Calculated properties

We ran r2SCAN+rVV10 on a free-standing (111) film of 10 cation layers cut from polar orthorhombic (Pca21) ZrO2 (polar axis c, with 4 H2O taken up on each face and 1 × (H⁺ taken off on the positive face and H⁺ added on the negative face) per 46 Å² cell) (remark: not checked against measurements) and found that its interlayer spacing between cation layers 1 and 2 (numbered from the positively polarized surface) is 2.948 Å, its interlayer spacing between cation layers 2 and 3 (numbered from the positively polarized surface) is 2.958 Å, its interlayer spacing between cation layers 3 and 4 (numbered from the positively polarized surface) is 2.963 Å, its interlayer spacing between cation layers 4 and 5 (numbered from the positively polarized surface) is 2.966 Å, its interlayer spacing between cation layers 5 and 6 (numbered from the positively polarized surface) is 2.965 Å and its interlayer spacing between cation layers 6 and 7 (numbered from the positively polarized surface) is 2.965 Å.